ωB97M-V//r²SCAN+rVV10 gives the reaction Mo(CO)6 → Mo(CO)5* + CO at a full inhibitor layer of butylphosphonic acid (bound by BuPO3H2 + OH* → PC4H10O3* + H2O; 5.4 per nm²), less one molecule per cell, on amorphous Al2O3 film surface with an areal OH density of 7.2/nm² (1.11 nm² cell) (remark: not checked against measurements; from a constrained structure, not a true saddle; one patch of a glass that a learned potential made; the reference layer relaxed to a lower form; the slab has a lower form) a transition-state level, with the zero of energy at the separated reactants of 4.32 eV and an activation barrier from the adsorbed state of 5.03 eV.
HSE predicts that Li on Ga's site in β-Ga2O3 (C2/m) (on the Ga site with 4 O neighbours at a mean 1.84 Å, net spin 3 μB at charge +1 and 2 μB at charge 0, in a metastable form at charge 0) (remark: the spin is unsure; other motions may carry the capture; the carrier moves to other atoms on the way, and a lower barrier may exist; such barriers missed their lab check, and real ones can be far lower) has a Marcus barrier for electron capture in charge state +1 of 0.92 eV.
HISS predicts that Ti on Si's site next to a vacancy of C in 4H-SiC (P63mc) (on the hexagonal site of C and the quasi-cubic site of Si, net spin 1 μB at charge +1 and 0 μB at charge 0) (remark: the spin is unsure; a lower electronic state was found; from an extrapolated curve; such barriers missed their lab check, and real ones can be far lower) has a height of the crossing point above the initial-state minimum in the configuration coordinate diagram, electron capture at q = +1 of 0.78 eV.
ωB97M-V//ωB97X-D3(BJ) predicts that electron-impact cracking of SbO(OH) gas to SbO⁺ + OH + 2e⁻ (remark: not checked against measurements) has a thermodynamic energy threshold E_thr at 0 K of 11.79 eV.
RPBE//rev-vdW-DF2 predicts that the reaction Al(CH3CH(CH2)CH3)2(acac)* → Al(CH3CH(CH2)CH3)2* + acac* on Al/Co-terminated CoAl(110) (acac: acetylacetonate) (remark: the program warned about an electronic state; DFT didn't follow the whole path) has a TS energy vs. gas-phase reactant of 1.80 eV.
PBE0-D3(BJ)//ωB97X-D3(BJ) predicts that dissociative electron ionisation of an isolated IrOBr molecule giving neutral IrO, Br⁺ and 2 outgoing electrons (remark: not checked against measurements; a ground state's spin is unsure) has a thermodynamic energy threshold E_thr at 0 K of 15.18 eV.
r²SCAN+rVV10 predicts that an N atom (bonded to H, N and C) of intact adsorbed benzotriazole on O-covered Mo(110) (0.50 ML, threefold sites, 2×1) (coverage 0.89 per nm²) has a d(N–H) of 1.02 Å, a d_N-N of 1.34 Å, a d(N–C) of 1.37 Å and a height z (z = 0 at the top heavy atom of the adsorbate-free surface) of 1.9 Å.
r²SCAN predicts that wurtzite-type Al0.67Sc0.33N with lanthanum substituted on 16.7% of the cation sites ((0001) film at 0% biaxial strain, one quasi-random Al24Sc16La8N48 cell, uniform polarization reversal through the layered hexagonal structure) (remark: not checked against measurements) has a polarisation switching barrier of 257.6 meV per formula unit, an energy of the switched state relative to the initial state, with the dopant sites unchanged of 3.0 meV per formula unit and a half of the polarisation reversal 2P_s along the c-axis of 95.6 μC cm⁻².